Calculated properties

Q: What does HSE06@PBE give for a freestanding sheet of ordered MoS1.5Se0.5 (-1% biaxial strain in its plane) (remark: doubtful)?
A: The electron affinity is 3.3 eV.

Q: What does DFT-LDA give for PbGe4Se3Te2 (space group R3m) (+2.4% biaxial strain in the (0001) plane) (remark: doubtful: the gap is so narrow that the bands may be inverted)?
A: The me* is 0.17 m₀.

Task: estimate the revPBE result for L12 MnPt3 (space group Pm-3m).
Answer: density of states within about 0.2 eV of the Fermi energy 0.827 states/eV per atom, Fermi-surface average of vF 4.094 10⁵ m/s, spin polarization around the Fermi energy 17.55 %, Hill shear modulus 80.12 GPa, VRH-averaged elastic modulus E 211.4 GPa and second-order elastic constant C11 268.0 GPa

Task: estimate the MACE-MPA-0 (machine-learned potential) result for ZnSnO3 (zinc metastannate) (space group R32) (remark: without LO-TO splitting).
Answer: highest optical phonon frequency at Γ 630 cm^-1

Task: estimate the GGA-PBEsol result for AlCdInO4 (space group R3m) (at 7.5 GPa).
Answer: hole conductivity effective mass (directional harmonic mean) 2.366 m₀

Q: What does r2SCAN meta-GGA give for vacancy-ordered double perovskite cesium hexachlorostannate?
A: The νH is 0.270, the vL (polycrystal) is 2.435 km s⁻¹, the transverse sound velocity vt of the polycrystalline aggregate is 1.366 km s⁻¹ and the ΘD (elastic) is 142.8 K.

Q: What does PBEsol+D3(BJ) give for InAlPSb (space group Pmm2) (+2.4% uniaxial strain along [001])?
A: The lowest ω_opt(Γ) (< 0 if imaginary) is 59.94 cm^-1.

Task: estimate the PW91 result for TaCoNiSi2 (space group I-4m2) (on the lattice of HfCoNiSi2).
Answer: density of states within about 0.2 eV of the Fermi energy 0.628 states/eV per atom, spin polarization around the Fermi energy -7.63 % and maximum spin magnetic moment on a single atom 0.453 μ_B

Q: What does GGA-PBEsol give for CdSnS2 (space group R-3m)?
A: The second-order elastic constant C33 is 94.68 GPa, the second-order elastic constant C44 is 31.58 GPa, the νH is 0.330, the vL (polycrystal) is 4.412 km s⁻¹, the transverse sound velocity vt of the polycrystalline aggregate is 2.225 km s⁻¹ and the ΘD (elastic) is 265.9 K.

Task: estimate the PBE0@PBE result for CaSnO3 (space group P4mm).
Answer: calculated min. direct gap 5.060 eV

Q: What does GGA-PBE give for ordered KBr0.5I0.5 (space group P4/mmm) (+2.25% shear strain between [100] and [001])?
A: The εs is 12.

Q: What does GFN1-xTB (tight binding) give for CoNiSi4 (space group C2/m) (-3% biaxial strain in the (010) plane)?
A: The ΔE vs. the undeformed cell is 15.27 meV/atom and the mean in-plane stress (negative in compression) is -6.047 GPa.